First-principles data

silicon carbide [No. 186], substitutional Ge on the Si site at the Si-core 90° Shockley partial in the basal plane, 4H polytype, Burgers vector 1/3⟨1-100⟩, line along ⟨11-20⟩, glide plane (0001), core structure: glide set, with the single-period reconstruction, one defect per 12.3 Å of line / r²SCAN (remark: this method missed its lab check in Si) / binding energy to the dislocation in charge state 0 (positive = attractive): 0.33 eV
Si [Fd-3m], N on Si's site at the perfect 60° dislocation, Burgers vector 1/2⟨110⟩, line along ⟨110⟩, glide plane (111), core structure: glide set, with a 5/7 ring and its core atoms paired along the line, one defect per 15.4 Å of line / dielectric-dependent r2SCAN hybrid on r2SCAN geometries (remark: the same calculation in r2SCAN missed its lab check) / binding energy to the dislocation in charge state 0 (positive = attractive): 2.20 eV